First-principles data

| crystal | space group | system | theory | result |
|---|---|---|---|---|
| colquiriite-type GaCaLiF6 | - | - | r2SCAN | atomic volume 12.1 A^3/atom |
| Mg(BF4)2 | R-3 | - | r2SCAN | total magnetic moment per atom 0.00 μB per atom |
| ⅔ Cl + ⅓ N on Ge(111) at +1% strain | - | - | HSE06 | ionization potential (IP) 6.02 eV; EA 5.56 eV |
| Rb2NaScF6:Cr³⁺ at 2 GPa | - | - | VASP and PySCF (embedded CASSCF) | E(²E) 2.443 eV; ⁴T_2 absorption 1.784 eV; Stokes shift of the quartet T2 excited state 0.320 eV; luminescence energy 1.464 eV |
| orthorhombic Rh2O3 (rhodium oxide) | Pbcn | (100) surface plane | r2SCAN | surface energy σ 1.57 J/m² |
| KCaSb | P4/nmm | - | r²SCAN+rVV10 | ΔHf -0.97 eV atom⁻¹ |
| hexagonal RbAc2Ag5Sn intermetallic | P-6m2 | (0001) surface plane | r2SCAN | surface energy σ 0.32 J/m² |
| tetragonal RbBr2F | P4/mmm | - | r2SCAN | ΔHf -1.47 eV atom⁻¹ |